Compound & Symmetry & Functional & Remark & Result \\
\hline
Li2TlAlSe2S2 & C2 & HSE & - & calculated E$_{g}$^dir 2.132 eV \\
La2Co2NiPtAs4 & C222 & optB88-vdW & doubtful: it includes the strain energy of another functional's geometry & ΔE$_{mix}$ vs. I$\bar{4}$m2 LaCoNiAs$_{2}$ and I$\bar{4}$m2 LaCoPtAs$_{2}$ -7.874 meV/atom \\